Task: estimate the r²SCAN result for the V_Se–N_Se center in 2H-WSe2 (2H polytype, at the measured lattice, charge -1, C1 symmetry, local vibrational mode: the 3rd highest of 4) (remark: the ground state's spin is unsure).
Answer: Δω_harm (¹⁴N → ¹⁵N at the defect N) -17.6 cm^-1